Simulation summary

K4TlCl5 (space group I4/m, no. 87)
functional: r2SCAN+rVV10
nearest neighbours (K–Cl): 3.10 Å
nearest neighbours (Tl–Cl): 3.13 Å

C11H11FN2OS (space group P-1, no. 2)
functional: r2SCAN+rVV10
nearest neighbours (C–S): 1.69 Å

Y6Sn2AsTe3 (space group C2/m, no. 12)
functional: r2SCAN+rVV10
nearest neighbours (Y–As): 2.91 Å
nearest neighbours (Y–Sn): 2.99 Å
nearest neighbours (Y–Te): 3.11 Å

Sr3RuN3 (space group P63/m, no. 176)
functional: r²SCAN
nearest neighbours (Ru–N): 1.85 Å
nearest neighbours (Sr–N): 2.67 Å